{"formula": "sodium aluminum selenide (NaAlSe2)", "sg": "I-42d", "case": "Al_Na×, 32-atom supercell, referenced to the pure elements", "xc": "GGA-PBEsol", "defect formation energy [eV]": 2.86}
{"formula": "intermetallic TaNb8", "sg": "I4/mmm", "xc": "HSE", "computed VBM–CBM gap [eV]": 0.00}
{"formula": "(110) intermetallic Zr2NbBi surface", "sg": "P4/mmm", "case": "10.4 Å thick film", "xc": "HSE", "mean density of states in a window of roughly ±0.2 eV centred on EF [states/eV per atom]": 0.608}
{"formula": "intermetallic Ti4Mo3Al9", "sg": "P4/mmm", "case": "V_Ti× (site 3 of 3), 32-atom supercell, referenced to the pure elements", "xc": "r²SCAN", "defect formation energy [eV]": 1.73}
{"formula": "TiSi2", "sg": "P3212", "case": "Ni substituting for Ti, 1 in 9", "xc": "HSE", "substitutional energy [eV]": 1.95}
{"formula": "magnesium carbide (Mg2C3)", "sg": "Pnnm", "case": "(100) facet, 7.9 Å thick film", "xc": "GGA-PBEsol", "ionisation energy [eV]": 4.63}
{"formula": "K2CeCuAgS4", "sg": "Cm", "xc": "GGA-PBEsol", "computed VBM–CBM gap [eV]": 0.35}
{"formula": "intermetallic AuSnBi", "sg": "P3m1", "xc": "GGA-PBEsol", "remark": "without LO-TO splitting", "maximum zone-center phonon frequency (no LO-TO splitting) [cm-1]": 132}
{"formula": "bismuth gallium tin telluride (BiGaSnTe)", "sg": "R3m", "case": "free-standing 2D crystal, 1L nanosheet", "xc": "HSE06+D3(BJ)", "computed Eg^dir [eV]": 0.697}
{"formula": "La3Pt4Zn4", "sg": "C2/m", "case": "Ga substituting for Zn, 1 in 12", "xc": "HSE", "mean density of states in a window of roughly ±0.4 eV centred on EF [states/eV per atom]": 0.433}
{"formula": "manganese germanide (Mn3Ge)", "sg": "P6_3/mmc", "case": "Be_Ge, 25% Be-doped", "xc": "PBEsol+DMFT", "largest long-lived d-shell local moment in the paramagnetic state [μ_B]": 1.554, "instantaneous d-shell moment (maximum over sites) [μ_B]": 2.426}
{"formula": "intermetallic Y3NiPtAg3", "sg": "P-62c", "xc": "SevenNet-0 (machine-learned potential)", "arithmetic mean of the Voigt and Reuss shear moduli [GPa]": 19.36, "aggregate Young's modulus Y (VRH) [GPa]": 53.78, "ω_max(Γ) of the simulation cell [cm-1]": 175.8, "ΔE_mix vs. P-62m Y3Pt2Ag3 and P-62m Y3Ni2Ag3 [meV per atom]": 4.927, "isotropic Poisson ratio (VRH)": 0.389, "longitudinal sound velocity vl (polycrystalline) [km/s]": 3.625}